Calculated properties

Au2GaSn2 in Cmc21, (110) surface, 8.1 Å film
functional: MS-B86bl
work function Φ: 4.12 eV

NiAu4Ag in P4/mmm, (101) slab, thickness t = 11.1 Å
functional: mBEEF
work function Φ: 5.08 eV

Hf2Ta3 in C2/m, (001) slab, thickness t = 14.5 Å
functional: DFT (LDA)
work function Φ: 3.62 eV

NiTeS, sheet
functional: GAM
remark: doubtful
work function Φ: 4.27 eV

ScHfIrPd in F-43m, (110) slab, thickness t = 6.9 Å
functional: MVS
work function Φ: 4.01 eV

VCr5 in Cmmm, (010) slab, thickness t = 18.0 Å
functional: vdW-DF3-opt1
work function Φ: 5.00 eV

TaPt in Pmma, (001) slab, thickness t = 19.9 Å
functional: rev-vdW-DF2
work function Φ: 4.44 eV

Ca6AuSb2 in P-62m, (10-10) slab, thickness t = 14.2 Å
functional: DFT-r2SCAN
work function Φ: 2.70 eV

TiCoAl in Cmcm, (100) slab, thickness t = 7.7 Å
functional: DFT-PBEsol
work function Φ: 4.10 eV

TaSn2PtSe8 in Pm, sheet, 1L
functional: r2SCAN+D3(BJ)
work function Φ: 5.29 eV

CaLaNiCu in Amm2, (110) slab, thickness t = 7.1 Å
functional: DFT-r2SCAN
work function Φ: 2.99 eV

Rh3PtAl4 in P4/mmm, (110) slab, thickness t = 8.3 Å
functional: DFT-HSE06
work function Φ: 4.85 eV

Y3PdAl5 in P-62m, (10-10) slab, thickness t = 18.1 Å
functional: DFT-PBEsol
work function Φ: 3.41 eV

TaPt8 in I4/mmm, (110) slab, thickness t = 17.7 Å
functional: BEEF-vdW
work function Φ: 5.54 eV

WIr3, (100) film, film thickness ca. 9 Å, {0001} surface in the underlying hexagonal setting, Ni substitution at the outermost Ir positions
functional: HISS
work function Φ: 4.90 eV

Pd2AuCu3 in P4/mmm, (110) slab, thickness t = 8.6 Å
functional: SOGGA
work function Φ: 5.03 eV

ScPtAg in P4/nmm, (001) surface, 8.7 Å film
functional: DFT-r2SCAN
work function Φ: 4.58 eV

Ir4Ni5 in I4/mmm, (110) slab, thickness t = 22.0 Å
functional: HSE03
work function Φ: 5.21 eV

Ir4Co, (0001) film, ≈11-Å-thick layer, film plane {111} in the underlying cubic frame, outermost Ir exchanged for Ru
functional: MS1
work function Φ: 5.13 eV

Co2Ni2Cu, (10-10) film, ca. 8 Å thick, in the ordered crystal's own setting
functional: DFT-HSE06
remark: doubtful
work function Φ: 3.92 eV

HfZrGe2 in Pmc21, (010) surface, 16.0 Å film
functional: DFT-r2SCAN
work function Φ: 3.82 eV

V2Pt3 in I4/mmm, (110) slab, thickness t = 3.8 Å
functional: r2SCAN+SOC
work function Φ: 4.89 eV

La2Ni2Ag in P4/mbm, (101) slab, thickness t = 8.5 Å
functional: DFT-PBEsol
work function Φ: 2.73 eV

La4PdAg3 in P4/mmm, (110) slab, thickness t = 5.3 Å
functional: DFT-PBEsol
work function Φ: 2.71 eV

Sc2Pt3Sn in P-3m1, (10-10) slab, thickness t = 11.9 Å
functional: DFT-PBEsol
work function Φ: 4.08 eV

mercuric iodide, In_Hg in a sheet, on 1 of 8 sublattice sites
functional: DFT-r2SCAN
work function Φ: 4.75 eV

HfVGe in P4/nmm, (100) surface, 11.0 Å film
functional: DFT-r2SCAN
work function Φ: 4.17 eV

GdAg2 in I4/mmm, (001) slab, thickness t = 13.9 Å
functional: DFT-HSE06
work function Φ: 4.32 eV

ScHf3Pt2 in Pmc2_1, (110) slab, thickness t = 7.9 Å
functional: DFT-HSE06
work function Φ: 3.27 eV

Y2PtAl in P4/mmm, (110) slab, thickness t = 12.5 Å
functional: DFT-r2SCAN
work function Φ: 3.58 eV

HfNb2Mo8 in C2/m, (100) slab, thickness t = 7.8 Å
functional: DFT-HSE06
work function Φ: 3.90 eV

Pd2Ni in I4/mmm, (100) slab, thickness t = 4.1 Å
functional: DFT-r2SCAN
work function Φ: 4.60 eV